Simulation summary

ωB97X-D3(BJ) run on transition state for gas-phase ligand exchange between HfHI3 and SiH4 to give HfH2I2 and SiH3I, singlet path finished: Si-I distance (forming bond) = 2.65 Å, Si-I Mayer bond order (forming bond) = 0.74
ωB97X-D3(BJ) run on homogeneous gas-phase protolytic reaction between SiCl2I2 and HI producing SiClI3 and HCl finished: Si-I distance (new bond in the first product) = 2.40 Å, Si-I Mayer bond order (new bond in the first product) = 1.23, Hirshfeld charge on the Si in the first product = 0.20 e, H-Cl distance (new bond in the second product) = 1.28 Å, H-Cl Mayer bond order (new bond in the second product) = 0.99
ωB97X-D3(BJ) run on post-reaction complex of the ligand exchange TaH3I2 + SiH4 → TaH4I + SiH3I in the gas phase, singlet finished: Si-I distance (bond that the reaction forms) = 2.49 Å, Si-I Mayer bond order (bond that the reaction forms) = 0.96